Calculated properties

formula; symmetry; functional; theoretical E_g (direct) [eV]
GaBAs2; R3m; HSE06; 1.084
Sc2InN3; P-3m1; HSE03; 2.482